Simulation summary

compound  symmetry  system  method  remark  result  observed
orthorhombic As1 Ir1 S1  Pmn2_1, No. 31  -  LDA  -  reciprocal of the direction-averaged inverse hole effective mass 0.436 m0  -
rhombohedral As1 Ga5 P4  R3m, No. 160  -  LDA  -  reciprocal of the direction-averaged inverse hole effective mass 0.197 m0  -
monoclinic Ge1 O6 Si2  C2, No. 5  uniaxial strain ∥ [100]: +1.5%, transverse dimensions constant  GLLB-SC  doubtful  reciprocal of the direction-averaged inverse hole effective mass 4.307 m0  -
α-quartz silica  P3_221, No. 154  under biaxial strain of +1% in the (0001) plane, other dimensions fixed  PBE  doubtful  reciprocal of the direction-averaged inverse hole effective mass 3.464 m0  -
tetragonal lithium thiophosphate  I-42m, No. 121  -  RPBE+D3  -  reciprocal of the direction-averaged inverse hole effective mass 1.303 m0  -
cubic cadmium sulfide  F-43m, No. 216  -  PBEsol  -  reciprocal of the direction-averaged inverse hole effective mass 0.266 m0  CdS (P63mc): hole mass = 0.8 m_e (300 K)
clinopyroxene calcium magnesium metasilicate  -  biaxial ε_∥ = -2%, (001) plane  PBEsol  doubtful  reciprocal of the direction-averaged inverse hole effective mass 3.178 m0  -
trigonal Ga1 N3 Sc1 Y1  P3m1, No. 156  ε_[11-20] = +2%, uniaxial  PBEsol  -  reciprocal of the direction-averaged inverse hole effective mass 0.633 m0; E(ε) − E(0) 2.244 meV atom⁻¹; longitudinal stress in uniaxial tension (+) or compression (−) 2.929 GPa  -